DFT results

compound & symmetry & system & experiment & functional & remark & result \\
\hline
cubic ZnMn$_{2}$Se$_{4}$ & Fd$\bar{3}$m & - & - & DFT (PBEsol) & - & largest spin moment on one atom 3.521 μB \\
Sr2Fe2O5 & Cc & - & Sr2Fe2O5 (Pnma): ordered moment = 4.5 μB (for Fe, 77 K) & DFT (r2SCAN) & - & largest spin moment on one atom 3.990 μB \\
tetragonal CsRb$_{2}$MnF$_{5}$ & P4/mbm & - & - & PBE+U & - & largest spin moment on one atom 4.610 μB \\
PbV2P4O14 & P-1 & - & - & PBEsol+U & - & largest spin moment on one atom 1.850 μB \\
BaSrLaRuO6 & R3 & -4.5% biaxial strain in the (0001) plane & - & HSE06@PBE & - & largest spin moment on one atom 1.990 μB \\
Cd2MnS3 & Imm2 & +0.75% uniaxial strain along [010] & - & DFT (PBEsol) & - & largest spin moment on one atom 4.112 μB; energy relative to the unstrained cell 0.179 meV/atom; uniaxial stress, positive in tension 0.368 GPa \\
monoclinic Fe$_{2}$Ga$_{2}$SiO$_{8}$ & C2/m & - & - & DFT (r2SCAN) & - & largest spin moment on one atom 4.150 μB \\
Cu2P2O7 & C2 & on the lattice of Cu2V2O7 & - & vdW-DF & doubtful: it relaxed to a cell whose proportions differ from the given one's by over 8% & largest spin moment on one atom 0.536 μB \\